Simulation summary

Calculations on Hg₄SSeTe₂ (space group P4̄m2) with DFT (r2SCAN) yield a volume per atom of 31.6 Å³ per atom.
Calculations on RuCeAsO(101) surface (space group P4/nmm) (3.6 Å thick film) with DFT-PBEsol yield a surface energy σ of 1.40 J/m2.
With TASK, we obtain for AlZnZr$_2$(100) surface (space group I4/mmm) (10.7 Å thick film) an E$_{vac}$ − E$_F$ of 3.53 eV.
Calculations on the (010) surface of SrPdNiGa5 (space group Imm2) (7.1 Å film) with hybrid DFT (HSE06) yield an E$_{vac}$ − E$_F$ of 3.79 eV.
Calculations on Ca$_6$SeTe$_2$S$_3$ (space group C2) with DFT-PBEsol yield a G$_{VRH}$ of 32.99 GPa, a VRH-averaged elastic modulus E of 81.29 GPa, a formation energy referenced to the C2/m phases of Ca$_6$SeTe$_5$ and Ca$_6$SeS$_5$ of 44.90 meV/atom, a ν$_H$ of 0.232, a longitudinal sound velocity v$_l$ (polycrystalline) of 5.130 km s⁻¹ and a shear sound speed (polycrystalline) of 3.030 km s⁻¹.
With hybrid DFT (HSE06), we obtain for the (100) surface of Mg5S4Se (space group I4/mmm) (3.7 Å film) an average nearest-neighbor distance ⟨d$_{NN}$⟩ of 2.402 Å, a slab thickness d between the centres of the outermost atoms of 2.609 Å and a minimum distance between any two atoms of 2.379 Å.
Calculations on Pb substituting for In (PbIn) (site 1 of 4) in Al$_2$GaIn$_4$N$_7$ (space group Cm) (1/8 substitution) with MACE-MPA-0 (machine-learned potential) yield an energy of substitution of 1.69 eV.
With hybrid DFT (HSE06), we obtain for Sn$_2$Al$_2$Sr$_3$(100) surface (space group Immm) (8.9 Å thick film) (remark: doubtful: it includes the strain energy of another functional's geometry) a surface energy σ of 0.87 J/m2.
Calculations on Cd substituting for Ta in double perovskite Sr2AlTaO6 (space group Fm-3m) (1 in 4) with AM05 (remark: doubtful: the moment doesn't fit the electron count, so bands are partly filled on this k-mesh) yield a total magnetization of the cell of 2.782 Bohr magnetons and a maximum local spin moment of 0.266 Bohr magnetons.
With MS-B86bl, we obtain for AlGa$_2$Ta(100) surface (space group I4/mmm) (15.2 Å thick film) an E$_{vac}$ − E$_F$ of 4.16 eV.
Calculations on the (010) surface of CoNiAs (space group Pnma) (3.5 Å film) with DFT-PBEsol yield a DOS near E$_F$ (about ±0.2 eV) of 1.240 states/eV per atom, a spin polarisation near the Fermi level of -61.30 % and a maximum local spin moment of 1.044 Bohr magnetons.
Calculations on a neutral In vacancy defect (VIn) in In$_2$YBa (space group P4/mmm) (32-atom supercell, referenced to the pure elements) with rev-vdW-DF2 (remark: doubtful: it includes the strain energy of another functional's geometry) yield an energy of formation of 1.43 eV.
Calculations on Co3IrGa4 (space group Pmmm) with PET-OMat-S (machine-learned potential) yield a G$_{VRH}$ of 57.27 GPa, a VRH-averaged elastic modulus E of 155.3 GPa, an ω$_{max}$(Γ) of the simulation cell of 265.5 cm-1, a ν$_H$ of 0.355, a longitudinal sound velocity v$_l$ (polycrystalline) of 4.903 km s⁻¹ and a shear sound speed (polycrystalline) of 2.321 km s⁻¹.
Calculations on LaY2Fe2Ni7 (space group C2) with DFT-PBEsol yield a net magnetization of 0.48 μ_B/atom.
With DFT (LDA), we obtain for the (010) surface of Ca2Ni (space group Pnma) (9.9 Å film) a DOS near E$_F$ (about ±0.2 eV) of 0.880 states/eV per atom.
Calculations on RhNiCoPdO$_6$ (space group R3) with hybrid DFT (HSE06) yield a calculated band gap of 1.35 eV.
Calculations on TiWSi$_3$C$_5$ (space group P3m1) with DFT (r2SCAN) yield a unit-cell parameter a of 3.129 Å and a cell parameter along the c axis of 13.46 Å.
In experiments on ThCl4 (I41/a), the formation enthalpy is -1186.8 kJ/mol (tetragonal, 298 K). Calculations on α-ThCl$_4$ with hybrid DFT (HSE06) yield a formation energy of -2.37 eV/atom.
With r2SCAN+rVV10, we obtain for NiTaTe$_2$ (space group Pmna) a DOS near E$_F$ (about ±0.4 eV) of 0.435 states/eV per atom.
With DFT (r2SCAN), we obtain for N substituting for B in Co2B (space group I4/mcm) (1 in 8) (remark: doubtful) an energy of substitution of 2.80 eV.
With DFT (r2SCAN), we obtain for Au substituting for Nb (AuNb) (11-fold site) in Nb$_5$Si$_3$ (space group Fmmm) (1/20 substitution) (remark: doubtful) an energy of substitution of 2.40 eV.
Calculations on CuBi$_2$O$_4$ (space group P4/ncc) with DFT (LDA) (remark: not the ground state; doubtful: it includes the strain energy of another functional's geometry) yield a formation energy of -1.10 eV/atom.
Calculations on Bi substituting for Te (BiTe) in MoWS$_3$Te (space group R3m) (1/4 substitution) with r2SCAN+D3(BJ) (remark: doubtful: the moment doesn't fit the electron count, so bands are partly filled on this k-mesh) yield a total magnetization of the cell of 0.625 Bohr magnetons and a maximum local spin moment of 0.100 Bohr magnetons.
Calculations on a neutral Al vacancy defect (VAl) (5-fold site) in Al$_6$AgSr (space group P4/mmm) (supercell size: 32 atoms) with OFR2 yield a DOS near E$_F$ (about ±0.4 eV) of 0.286 states/eV per atom.